DFT results

According to r²SCAN with spin–orbit coupling, NaAsO3NH3 (P63, hexagonal) has a valence-band spin splitting Δv of 9 meV and a SOC-induced conduction-band spin splitting of 0.00 meV.
At the r²SCAN with spin–orbit coupling level, C18H15ClO4 (P21) shows a valence-band spin splitting Δv of 0.00 meV and a SOC-induced conduction-band spin splitting of 0.00 meV.
According to r²SCAN with spin–orbit coupling, AgCuCdGeSe4 (I-4, tetragonal) has a valence-band spin splitting Δv of 3 meV, a valence-band linear Rashba/Dresselhaus spin-splitting coefficient of 0.46 eV Å, a SOC-induced conduction-band spin splitting of 2 meV and a coefficient α of the linear-in-k spin splitting in the conduction band of 0.56 eV Å.
According to r²SCAN with spin–orbit coupling, Na3PtRh3O8 (R-3m, rhombohedral) has a valence-band spin splitting Δv of 0.00 meV, a valence-band linear Rashba/Dresselhaus spin-splitting coefficient of 0.00 eV Å, a SOC-induced conduction-band spin splitting of 0.00 meV and a coefficient α of the linear-in-k spin splitting in the conduction band of 0.00 eV Å.